Ru(0001) (clean surface), reaction HfCp(NMe2)3 → Hf(C5H5)(NMe2)2* + NMe2* (HfCp(NMe2)3 = (cyclopentadienyl)tris(dimethylamido)hafnium) at a full inhibitor layer of thiophene (bound by thiophene → C4H4S*; 2.5 per nm²), less one molecule per cell,, 1.57 nm² supercell | r²SCAN+rVV10 (remark: not checked against measurements) | reaction energy (from the separated reactants to the adsorbed products) -0.32 eV
the reaction SiH2(CH3)2* → SiH2CH3* + CH3* on Mo(110) | r²SCAN+rVV10//rev-vdW-DF2 (remark: not checked against measurements) | reaction energy (each species adsorbed separately) -0.61 eV